At the vdW-DF2 level, SiH3(NMe2) adsorbed on W(110), with half a layer of O in threefold hollows (2×1) (intact molecule, surface coverage 0.88 nm^-2) (remark: partly dissociated, with a bond stretched by over 18%; at best metastable, as a reacted form is lower in r2SCAN+rVV10) shows a shortest bond from adsorbate Si to surface W of 2.64 Å.
According to DFT-r2SCAN, an O vacancy near the interface of monoclinic-phase HfO2(001) on an amorphous SiO2 layer (z = 6.2 Å into a-SiO2 (z = 0 at interface 1), bonding neighbors: 2 Si) (remark: one site in one model; includes a wider rearrangement of the stack; not converged with the cell's size; the same calculation in HSE06 missed its lab check) has an effective correlation energy U (charge +1) of -1.88 eV.
According to PBEsol ΔSCF on r2SCAN geometries, the P(Ge) defect in zinc-blende Si0.5Ge0.5 (an ordered alloy, charge +1, atom: Si with 1 P at 2.36 Å and 3 Ge at 2.42 Å, 2.4 Å from the defect) (remark: such values missed their lab check; one k-point can split like atoms by about 0.3 eV; the frozen core may make Si's shifts 10 to 20% too large; less sure, as charge may have moved towards the hole) has a core-level Si 2p binding-energy shift (relative to the perfect crystal) of 0.72 eV.
According to r2SCAN+rVV10, the band of the bend of GeH bonded to Ge and two Si (2 modes per cell) at the reacting site after the step NH3(g) → NH2* + H* (at the two atoms of one dimer (bare Ge and bare Ge)) on otherwise H-covered Si(001)-2×1 (2.4 nm² cell) (remark: the product may have lower forms) has a harmonic wavenumber (intensity-weighted mean) of 563 cm-1 and a harmonic wavenumber with D in place of H of 402 cm-1.
At the PBEsol on rescaled r2SCAN geometries (VASP) level, germanium replacing ruthenium at the intrinsic stacking fault on the (111) plane in ruthenium (Ru) (space group Fm-3m) (remark: not checked against measurements; the reference site may not be converged) shows a segregation energy (on the site nearest the fault plane, negative if bound) of 0.433 eV and a segregation energy (on the lowest site near the fault, negative if bound) of -0.056 eV.
According to r2SCAN+rVV10//rev-vdW-DF2, CH3CH(a) → CH3C(a) + H(a) on RhAl(110)-Al/Rh (remark: the same calculation in rev-vdW-DF2 missed its lab check) has an activation barrier from the adsorbed reactant of 0.59 eV.
At the r2SCAN+rVV10 level, one In atom on a free-standing trigonal-prismatic (1H) MoS2 monolayer missing two adjacent S atoms from its upper face (adsorption minimum, atom coming from beneath the sheet) (remark: this method missed its lab check) shows a height above the sheet's mid-plane of -3.75 Å.
At the RPBE level, silicon at the coincidence-lattice interface of molybdenum (110) with the tantalum-terminated (0001) face of WC-type TaN (area per solute 1.05 nm², supercell with 15:14 surface cells, rotation angle 0.4°, in-plane strains in TaN of 1.4% and -0.7%) (remark: the same calculation in r2SCAN missed its lab check; an idealized interface, with no sites tried inside the TaN) shows a Rice-Wang change in the work of separation per solute atom (negative if embrittling) (solute on the Mo fracture surface) of -0.75 eV.
According to ωB97M(2)//PBE0-D3(BJ), the gas-phase reaction SnCl2(NH2)2 → SnCl(NH2)2 + Cl has a bond dissociation enthalpy at 298 K of 374.0 kJ/mol.
According to DFT-r2SCAN, an O atom (bonded to 3 In and 2 Zn at 2.05 to 2.33 Å) in a-In-Zn-O (cation ratio In:Zn = 1:2) (quenched, defect-free, sample ID 1) (remark: such values missed their lab check; a learned potential made the glass) has a quadrupole coupling C_Q of ¹⁷O of -2.46 MHz and a field-gradient asymmetry η of 0.63.
According to DFT-r2SCAN, β-Ga2O3:Sn (C2/m, [Sn] = 6.3×10²⁰ cm⁻³, on 1.67% of Ga sites) (ordered neutral dopants, site CN = 6 (O neighbors), undoped-host lattice (r2SCAN), site sym. m, w/o SOC) (remark: not checked against measurements) has a Fermi level above the conduction band edge (undoped host with as many electrons in jellium) of 0.840 eV.
According to rev-vdW-DF2, an ordered monolayer of the amine C4H11N (R-NH2 → RNH2*, R = butyl) on bare (-111) surface of the monoclinic polymorph of ZrO2 (surface density 2.25 molecules per nm², 1 in each cell) (remark: this kind of calculation missed its lab check; such changes were mostly too negative) has a change in work function on coating (the step in the vacuum level, with no band bending) of -1.35 eV.
At the DFT-r2SCAN level, an O atom (neighbours Zn at 1.91 Å (which has 4 O), Zn at 2.07 Å (5 O), In at 2.14 Å (4 O), In at 2.23 Å (5 O); 2.37 Å from the defect) at an O vacancy (charge +1; the missing O was bonded to 2 In and 2 Zn; nearest metals In at 1.9 Å, In at 2.2 Å, Zn at 2.4 Å, Zn at 3.1 Å and Zn at 3.6 Å) in amorphous InGaZnO4 of low density (5.53 g/cm³) (remark: a learned potential made the glass; this form is never the stable one in HSE06) shows a net s spin on the atom (in its PAW sphere) of 0.006 electrons and a net p spin on the atom (in its PAW sphere) of 0.041 electrons.
At the HSE06-D3(BJ)//r2SCAN+rVV10 level, the etch step (*O)2SiF2 + HF(g) → (*O)SiF3 + *OH (HF breaking the Si-O back bond) on amorphous SiO2 slab with an areal density of 4.1 OH per nm² (initial bond lengths at one Si site: Si–F 1.58 and 1.58 Å, Si–O 1.59 and 1.61 Å, cell area 1.45 nm²) (remark: not checked against measurements; one patch of a glass that a learned potential made; one site of one small amorphous model; the surface is metastable, as it has a lower form) shows an adsorption energy before reaction (negative if bound) of -0.25 eV, a reaction energy (from the separated reactants to the product) of -0.27 eV and a reaction energy (from the separated reactants to the product, at the best site found) of -0.51 eV.
According to PBEsol + transition-state theory with r2SCAN vibrations, W on Al's site paired with one Al vacancy in Al5W (space group P6322) (remark: the same calculation in r2SCAN missed its lab check on diffusion in compounds; a lower path may exist) has a log10 of the defect's own diffusion coefficient in cm²/s at 300 °C (along c) of -22.0.
According to RPBE ΔSCF on r2SCAN+rVV10 geometries, a Si atom (in C3H9Si; bonded to 3 C, and to Pd of the surface) of the adsorbed product of the step SiMe3(NMe2) → SiMe3* + NMe2* on Pd(111) (clean surface) (adsorbate coverage of 0.95 per nm²) (remark: its lab check passed, but had no case like this; the product may have lower forms) has a core-level Si 2p3/2 binding energy (from the Fermi level, calibrated to one measured line) of 99.29 eV.
At the PBEsol ΔSCF on r2SCAN+rVV10 geometries level, an O atom (bonded to H, and to Ir of the surface) of intact adsorbed OH on Ir(111) with one fcc-bound O atom per four top-layer Ir atoms (2×2 periodicity) (adsorbate coverage of 0.98 per nm²) (remark: not checked against measurements) shows a core-level O 1s binding-energy shift (relative to O bonded to 2 H in gaseous H2O, after adding the adsorbate-free surface's work function) of -4.51 eV.
According to RPBE//r2SCAN+rVV10, the reaction 1/2 Cl2(g) → Cl(surface) on initially bare β-Si3N4(10-10), after adsorbing 1.5 Cl per nm² (1.32 nm² cell) (remark: not checked against measurements; a rebuilt layer, which a real surface needn't reach) has a mean reaction energy (from zero up to this coverage) of -2.99 eV.
According to harmonic transition-state theory on r2SCAN+rVV10//rev-vdW-DF2, the reaction N2* → 2 N* on Si-terminated ZrSi2(021) (axes c < a < b) (remark: the same calculation in rev-vdW-DF2 missed its lab check on barriers) has a log10 of the forward rate constant in s⁻¹ (200 °C) of 0.1, a log10 of the forward rate constant in s⁻¹ (300 °C) of 2.1, a log10 of the forward rate constant in s⁻¹ (400 °C) of 3.5, a log10 of the backward rate constant in s⁻¹ (300 °C, per site at unit coverages) of -16.0 and a log10 of the reaction probability per collision from the gas (300 °C) of -10.4.
According to DFT-r2SCAN, F(O)–Ga(Al) in α-alumina (space group R-3c) (charge +1, atom: O with 3 Al at 1.88 to 1.98 Å and 1 Ga at 1.89 Å, 1.9 Å from the defect) has a Bader charge of O (ground state) of -1.56 e and a change in the Bader charge of O (from the perfect crystal) of 0.12 e.
At the transition-state theory on rev-vdW-DF2//r2SCAN+rVV10 level, pivalic acid adsorbed on bare Cu(111) (0.88 nm² cell) (remark: this method missed its lab check on desorption) shows a Arrhenius activation energy of molecular desorption (250 °C) of 0.51 eV, a log10 of the rate constant of molecular desorption in s⁻¹ (150 °C) of 10.8, a log10 of the rate constant of molecular desorption in s⁻¹ (250 °C) of 12.0 and a log10 of the rate constant of molecular desorption in s⁻¹ (350 °C) of 12.7.
According to r2SCAN+rVV10, Mo(CO)6 adsorbed on the clean TiN(100) surface (intact molecule, surface coverage 0.86 nm^-2) has a deformation energy of the surface of 0.93 eV, a deformation energy of the adsorbate of 1.93 eV, an interaction energy of the deformed adsorbate and surface of -4.51 eV and a nonlocal dispersion term of the adsorption energy of -0.74 eV.
According to ωB97M-V without VV10//ωB97X-D3(BJ), gaseous InBr2 (name: indium dibromide) has a dipole moment of 2.29 D.
According to a collision-limit estimate on PBE0-D3(BJ), the gas-phase reaction IrCp(CO)(SMe2) → IrCp(CO) + Me2S (remark: not checked against measurements; a ground state's spin is unsure) has a log10 of an upper bound on the high-pressure rate constant in s⁻¹ (200 °C) of -3.4, a log10 of an upper bound on the high-pressure rate constant in s⁻¹ (300 °C) of 0.7 and a log10 of an upper bound on the high-pressure rate constant in s⁻¹ (400 °C) of 3.5.
According to DFT-r2SCAN, Pt(Co)–Vac(Co) in CaF2-type cobalt disilicide (at the global minimum of its migration energy profile) (remark: a rival form or path lies close; not checked against measurements) has a relaxation volume of 4.8 Å³.
At the transition-state theory on CCSD(T)//PBE0-D3(BJ) level, the gas-phase reaction MoO2(Me-amd)2 + H2 → MoO2H(Me-amd) + HMe-amd (Me-amd: N,N'-dimethylacetamidinato) (remark: not checked against measurements) shows a log10 of the rate per molecule in s⁻¹ under 100 Pa of the co-reactant (200 °C) of -9.9, a log10 of the rate per molecule in s⁻¹ under 100 Pa of the co-reactant (300 °C) of -7.6 and a log10 of the rate per molecule in s⁻¹ under 100 Pa of the co-reactant (400 °C) of -6.0.
At the B2GP-PLYP-D3(BJ)//ωB97X-D3(BJ) level, the gas-phase dissociative electron attachment e⁻ + InHEt → InEt⁻ + H (remark: not checked against measurements) shows a thermochemical threshold energy at 0 K of 1.14 eV.
At the scalar-relativistic MP2 level, a pair of neutral Ga and Ge atoms in vacuum (lowest-energy state found, classical scattering from the repulsive branch, as a function of c.m. collision energy) (remark: not checked against measurements) shows a momentum-transfer cross section (at 100 eV) of 3.65 Å² and a momentum-transfer cross section (at 300 eV) of 2.33 Å².
At the transition-state theory on optB88-vdW//r2SCAN+rVV10 (no better than guessing on published processes) level, the initial uptake of tetrakis(dimethylamido)hafnium after the inhibitor benzaldehyde (100 Pa; a layer with a one-molecule gap in each cell wherever it stays) on bare Ru(0001) surface relative to amorphous HfO2 with 6.7 OH nm⁻² (under 10 Pa of precursor) (remark: r2SCAN+rVV10 missed its lab check on sticking probabilities; first steps on ideal surfaces, not a film's selectivity; one patch of a glass that a learned potential made; the limits are for a further step that takes 1 s or no time; this approach missed its lab check on selectivity; uptake on Ru(0001) is rough) shows a lower limit of log10 of the uptake rate on Ru(0001) over that on HfO2 (250 °C) of -5.3, a lower limit of log10 of the uptake rate on Ru(0001) over that on HfO2 (350 °C) of -8.2, a upper limit of log10 of the uptake rate on Ru(0001) over that on HfO2 (250 °C) of -1.0 and a upper limit of log10 of the uptake rate on Ru(0001) over that on HfO2 (350 °C) of -2.5.
At the ωB97X-D3(BJ) level, the reactant complex of the gas-phase reaction HfCpCl3 + Si(OH)(OSiH3)3 → Hf(OSi(OSiH3)3)Cl3 + CpH (singlet; second reactant: a molecular model of a lone silanol; surface modeled: silica) shows a H-C distance (bond that the reaction forms) of 3.39 Å and a H-C Mayer bond order (bond that the reaction forms) of 0.00.
According to LAK on r2SCAN geometries, an In atom (bonded to 5 O; 2.62 Å from the defect) at interstitial H (charge -1; as a hydroxyl; nearest metals In at 2.5 Å, In at 2.5 Å, In at 2.6 Å, In at 2.8 Å and In at 2.8 Å) in amorphous In2O3 (remark: such values missed their lab check, which had only other elements; a learned potential made the glass; it may ionize in a larger cell; metals trap two of the electrons, and in HSE06 such forms are almost never as stable as charge +1; includes a lasting rearrangement of the glass) has a quadrupole coupling C_Q of ¹¹⁵In of -219 MHz.
At the ωB97M-V//PBE0-D3(BJ) level, gaseous Ir(acac)(C4H6) (C4H6: butadiene, acac: acetylacetonato) shows a ground-state spin multiplicity of 1.